(100)-oriented TiNiGe2 surface (space group Pmn21), 5.8 Å thick film; PBEsol; average nearest-neighbor distance: 2.481 Å; slab thickness between the outermost nuclei: 4.332 Å; minimum atomic pair distance r_min: 2.349 Å
BiSb3S2Te4 (space group Cm), (010) surface, 8.3 Å film; PBE; average nearest-neighbor distance: 2.672 Å; slab thickness between the outermost nuclei: 9.400 Å; minimum atomic pair distance r_min: 2.430 Å
TaWMo2Si8 (space group Cmm2), (010) surface, 3.9 Å film; PBEsol; average nearest-neighbor distance: 2.484 Å; slab thickness between the outermost nuclei: 2.457 Å; minimum atomic pair distance r_min: 2.434 Å
Zr (zirconium) (space group Fm-3m), (111) facet, 10.3 Å thick film; PBEsol; average nearest-neighbor distance: 3.046 Å; slab thickness between the outermost nuclei: 7.495 Å; minimum atomic pair distance r_min: 3.046 Å
NaBiS2 (sodium bismuth sulfide) (space group R-3m), (11-20) facet, 8.1 Å thick film; r2SCAN; average nearest-neighbor distance: 2.619 Å; slab thickness between the outermost nuclei: 6.052 Å; minimum atomic pair distance r_min: 2.559 Å
(010)-oriented Cu3In2AlO6 surface (space group C2/m), 9.6 Å thick film; PBE; average nearest-neighbor distance: 1.909 Å; slab thickness between the outermost nuclei: 7.793 Å; minimum atomic pair distance r_min: 1.842 Å
VCrBr3Cl3, nanosheet; PBEsol; average nearest-neighbor distance: 2.386 Å; distance between the outermost atomic planes: 3.000 Å; cell parameter a: 6.133 Å; b lattice parameter: 6.173 Å; mean bond length at the Cl site for 2-fold coordination: 2.337 Å; mean bond length at the Br site for 2-fold coordination: 2.496 Å
(11-20)-oriented delafossite copper indium oxide surface (space group R-3m), 8.3 Å thick film; PBEsol; average nearest-neighbor distance: 1.896 Å; slab thickness between the outermost nuclei: 6.595 Å; minimum atomic pair distance r_min: 1.805 Å
GeSb2Te4 (GST124) (space group R3m), nanosheet, 2L; r²SCAN+rVV10; average nearest-neighbor distance: 2.966 Å; distance between the outermost atomic planes: 25.21 Å; average spacing between adjacent layers: 14.16 Å
MoP (molybdenum phosphide) (space group P-6m2), (11-20) facet, 8.1 Å thick film; PBE; average nearest-neighbor distance: 2.420 Å; slab thickness between the outermost nuclei: 6.740 Å; minimum atomic pair distance r_min: 2.386 Å
(100)-oriented ordered Zr0.5Ti0.5N surface (space group Pmmn), 6.2 Å thick film; PBE; average nearest-neighbor distance: 2.043 Å; slab thickness between the outermost nuclei: 4.764 Å; minimum atomic pair distance r_min: 1.978 Å
(11-20)-oriented AlYO3 surface (space group P3m1), 6.6 Å thick film; LDA; average nearest-neighbor distance: 1.871 Å; slab thickness between the outermost nuclei: 5.423 Å; minimum atomic pair distance r_min: 1.767 Å
ordered W0.5Mo0.5STe (space group Cm), nanosheet, 3L; r²SCAN+D3(BJ); average nearest-neighbor distance: 2.502 Å; distance between the outermost atomic planes: 17.47 Å; average spacing between adjacent layers: 6.897 Å
(100)-oriented WPt3 surface (space group I4/mmm), 7.8 Å thick film; PBE; average nearest-neighbor distance: 2.649 Å; slab thickness between the outermost nuclei: 5.962 Å; minimum atomic pair distance r_min: 2.583 Å
Tl2Ti2AsPSe10 (space group Cm), nanosheet, 2L; rev-vdW-DF2; average nearest-neighbor distance: 2.444 Å; distance between the outermost atomic planes: 9.265 Å; average spacing between adjacent layers: 5.739 Å
(100)-oriented Mo4Re surface (space group C2/m), 12.7 Å thick film; PBEsol; average nearest-neighbor distance: 2.588 Å; slab thickness between the outermost nuclei: 11.10 Å; minimum atomic pair distance r_min: 2.504 Å
In2AlAs2Sb (space group Imm2), (010) surface, 4.3 Å film; PBEsol; average nearest-neighbor distance: 2.562 Å; slab thickness between the outermost nuclei: 4.254 Å; minimum atomic pair distance r_min: 2.507 Å
Mn3Ge (space group Pm-3m), (111) surface, 6.2 Å film; PBEsol; average nearest-neighbor distance: 2.473 Å; slab thickness between the outermost nuclei: 4.425 Å; minimum atomic pair distance r_min: 2.455 Å
(010)-oriented TiVSi4 surface (space group Amm2), 3.5 Å thick film; PBEsol; average nearest-neighbor distance: 2.443 Å; slab thickness between the outermost nuclei: 2.720 Å; minimum atomic pair distance r_min: 2.377 Å
TaAl, (110) film, about 12 Å thick ({100} on the underlying cubic axes), with Si for the outermost Al; PBEsol; average nearest-neighbor distance: 2.752 Å; distance between the outermost atomic planes: 9.768 Å; substituent–host NN distance in the slab: 2.726 Å
lautite (CuAsS) (space group Pnma), (010) facet, 7.7 Å thick film; PBE; average nearest-neighbor distance: 2.259 Å; slab thickness between the outermost nuclei: 6.036 Å; minimum atomic pair distance r_min: 2.227 Å
CoAg (space group P-6m2), (11-20) surface, 6.7 Å film; PBEsol; average nearest-neighbor distance: 2.439 Å; slab thickness between the outermost nuclei: 5.686 Å; minimum atomic pair distance r_min: 2.197 Å
K5Cl3Br2 (space group R-3m), (11-20) surface, 4.5 Å film; PBEsol; average nearest-neighbor distance: 2.984 Å; slab thickness between the outermost nuclei: 2.484 Å; minimum atomic pair distance r_min: 2.948 Å
(001)-oriented ordered Zr0.5Ti0.5O2 surface (space group C2/m), 19.4 Å thick film; PBEsol; average nearest-neighbor distance: 1.900 Å; slab thickness between the outermost nuclei: 19.10 Å; minimum atomic pair distance r_min: 1.620 Å
CaSi2 (calcium disilicide), (11-20)-oriented slab, approx. thickness 12 Å, La instead of the outermost Ca; PBEsol; average nearest-neighbor distance: 2.595 Å; distance between the outermost atomic planes: 10.08 Å; substituent–host NN distance in the slab: 3.112 Å
sinoite (disilicon dinitride oxide), (010) facet, 11.0 Å thick film; LDA; average nearest-neighbor distance: 1.647 Å; slab thickness between the outermost nuclei: 9.661 Å; minimum atomic pair distance r_min: 1.602 Å
(100)-oriented VNbS4 surface (space group Cmmm), 12.3 Å thick film; PBEsol; average nearest-neighbor distance: 2.322 Å; slab thickness between the outermost nuclei: 11.54 Å; minimum atomic pair distance r_min: 2.241 Å
(100)-oriented Sr2RuNbO6 surface (space group I4/m), 8.4 Å thick film; PBEsol; average nearest-neighbor distance: 2.042 Å; slab thickness between the outermost nuclei: 7.781 Å; minimum atomic pair distance r_min: 1.848 Å
(110)-oriented TaNO surface (space group C2/m), 7.4 Å thick film; PBEsol; average nearest-neighbor distance: 1.897 Å; slab thickness between the outermost nuclei: 6.489 Å; minimum atomic pair distance r_min: 1.846 Å
(111)-oriented L12 Fe3Ge surface, 6.2 Å thick film; PBEsol; average nearest-neighbor distance: 2.500 Å; slab thickness between the outermost nuclei: 4.532 Å; minimum atomic pair distance r_min: 2.487 Å
HgIn2 (space group I4/mmm), (100) surface, 5.1 Å film; PBEsol; average nearest-neighbor distance: 3.123 Å; slab thickness between the outermost nuclei: 3.562 Å; minimum atomic pair distance r_min: 3.019 Å
NiSe (space group P4/nmm), sheet, 2 layers; PBE+D3(BJ); average nearest-neighbor distance: 2.352 Å; distance between the outermost atomic planes: 8.181 Å; average spacing between adjacent layers: 5.136 Å